Simulation summary

Li2PtF in #166 was studied in phonons alone in PBEsol, at 300 K, where its electron mean free path at 300 K equals 22.8 nm.